Computed values

According to r2SCAN meta-GGA, L12 ScRh3 has a permittivity at 633 nm (ε1) of -22 and a permittivity at 633 nm (ε2) of 23.

According to r2SCAN meta-GGA, YPdCu [Cmcm] has a permittivity at 633 nm (ε1) of -5.1 and a permittivity at 633 nm (ε2) of 13.